Calculated properties

aqueous Si–O hydrolysis (cluster: Si(OSiH3)2(OH)-OSiH3, model for: SiO2, reagent: H2O, assisting species: H2SO4), 3 further explicit waters, etchant at 1 mol/L, its parts already together, associative path / LC-ωPBE-D3(BJ)/SMD//B3LYP-D4 (remark: this method missed its lab check; in ωB97M-V/SMD it lies below a neighboring minimum, so is no barrier from that side) / Gibbs free energy of the second transition state (H transfer) relative to the separated reactants at 25 °C 62.2 kJ mol⁻¹
Si–Si bond-breaking reaction in H2O solution between the F⁻ anion and an edge SiH(OH)-Si unit of the H-saturated Si10 cage representing a silicon (100) facet, 3 further explicit waters, etchant at 1 mol/L, associative path / ωB97M-V/C-PCM//B3LYP-D4 (remark: this method missed its lab check; no saddle was found, so a constrained structure stands in for it) / Gibbs free energy of TS2 (Si–Si bond cleavage) relative to the separated reactants at 25 °C 25.1 kJ mol⁻¹
the aqueous cleavage of the Si-Si bond of SiH-Si across the dimer of a nine-atom cage cut from Si(100) and capped with H (a cluster model of silicon) by HF, 3 further explicit waters, etchant at 1 mol/L, direct path with no adduct / PBE0-D3(BJ)/SMD//B3LYP-D4 (remark: this method missed its lab check; in ωB97M-V/SMD it lies below a neighboring minimum, so is no barrier from that side) / Gibbs free energy of the second transition state (H transfer) relative to the separated reactants at 25 °C 90.2 kJ mol⁻¹
Si nitride Si-N bond cleavage by OH⁻ (SiF3-NH2 cluster, aqueous phase), 3 further explicit waters, etchant at 1 mol/L, associative path / PBE0-D3(BJ)/SMD//B3LYP-D4 (remark: this method missed its lab check; in ωB97M-V/SMD it lies below a neighboring minimum, so is no barrier from that side) / G(TS2, 2 H transfers) − G(separated reactants) at 25 °C 8.2 kJ mol⁻¹ / fourth transition-state free energy with respect to infinitely separated reactants (hydrogen transfer, 25 °C) -47.7 kJ mol⁻¹
hydrolysis of the Si-O bond in SiF3-OB(OH)2 (a borosilicate glass cluster model) by water in aqueous solution, 3 further explicit waters, in pure water, associative path / ωB97M-V/C-PCM//B3LYP-D4 (remark: this method missed its lab check; in ωB97M-V/SMD it lies below a neighboring minimum, so is no barrier from that side) / Gibbs free energy of the second transition state (H transfer) relative to the separated reactants at 25 °C 14.7 kJ mol⁻¹ / ΔG(TS4) vs. separated reactants (Si–O cleavage, 25 °C) 20.5 kJ mol⁻¹
aqueous cleavage of the Si-O bond of Si(OH)2-O in the ring Si(OH)2O(Si(OH)2O)3 (a cluster model of SiO2) by HF with H3O⁺, 3 further explicit waters, etchant at 1 mol/L, its parts already together, associative path / LC-ωPBE-D3(BJ)/SMD//B3LYP-D4 (remark: this method missed its lab check; in ωB97M-V/SMD it lies below a neighboring minimum, so is no barrier from that side) / Gibbs free energy of the second transition state (H transfer) relative to the separated reactants at 25 °C 29.2 kJ mol⁻¹ / ΔG(TS4) vs. separated reactants (Si–O cleavage, 25 °C) 36.0 kJ mol⁻¹
aqueous cleavage of the Si-N bond of Si(OH)-NH at a corner of the cage Si4(NH)6, whose other corners bear H (a cluster model of silicon nitride) by acid hydrolysis with H3O⁺, 3 further explicit waters, etchant at 1 mol/L, associative path / r2SCAN-D4/SMD//B3LYP-D4 (remark: this method missed its lab check; in ωB97M-V/SMD it lies below a neighboring minimum, so is no barrier from that side) / Gibbs free energy ΔG at 25 °C of the second transition state, in which the Si–N bond breaks and H is transferred, referenced to infinitely separated reactants -18.0 kJ mol⁻¹
aqueous oxidation of the Si-C bond of Si(OSiH3)3-CH3 (a cluster model of a low-k organosilicate) by peracetic acid, 3 further explicit waters, etchant at 1 mol/L, multistep oxidation / ωB97M-V/SMD//B3LYP-D4 (remark: this method missed its lab check; probably too high, as this functional overestimates saddles with a long O-O bond) / Gibbs energy of the second transition state relative to the separated reactants (C-O forms, Si-C breaks, O-O breaks and H transfer, 25 °C) 169.8 kJ/mol
hydrolytic splitting of the B(OH)2-OSi(OH)3 cluster (borosilicate glass model) at its B-O linkage by H3O⁺ in acidic aqueous solution, no further explicit waters, etchant at 1 mol/L, associative path / DLPNO-CCSD(T)/CBS//B3LYP-D4 plus ωB97M-V/SMD solvation (remark: this method missed its lab check; in ωB97M-V/SMD it lies below a neighboring minimum, so is no barrier from that side; with so few waters the separated reactants lie too high, so the etchant seems too reactive) / G_rel(TS2) at 25 °C (B–O bond rupture, isolated reactants = 0) 57.7 kJ mol⁻¹
oxidation of the Ge–Si bond in the SiGe cluster model Ge(SiH3)(OH)2-SiH3 by H2O2 in aqueous solution, 6 further explicit waters, etchant at 1 mol/L, multistep oxidation / ωB97M-V/SMD//B3LYP-D4 (remark: this method missed its lab check; no saddle was found, so a constrained structure stands in for it) / G_rel(TS2) at 25 °C (Ge–Si bond rupture, isolated reactants = 0) 44.9 kJ mol⁻¹
F⁻-assisted hydrolysis of the Ge–Si bond in GeH2(SiH3)-SiH3 (SiGe cluster model) in aqueous solution, 3 further explicit waters, etchant at 1 mol/L, direct path with no adduct / LC-ωPBE-D3(BJ)/SMD//B3LYP-D4 (remark: this method missed its lab check; in ωB97M-V/SMD it lies below a neighboring minimum, so is no barrier from that side) / G(TS2, 2 H transfers) − G(separated reactants) at 25 °C 174.3 kJ mol⁻¹
acetic acid-assisted cleavage of the Si-Si bond in the Si model cluster Si(SiH3)F2-SiH3 by HF in water, 3 further explicit waters, etchant at 1 mol/L, its parts already together, associative path / ωB97M-V/C-PCM//B3LYP-D4 (remark: this method missed its lab check; no saddle was found, so a constrained structure stands in for it) / Gibbs free energy of TS2 (Si–Si bond cleavage) relative to the separated reactants at 25 °C 92.9 kJ mol⁻¹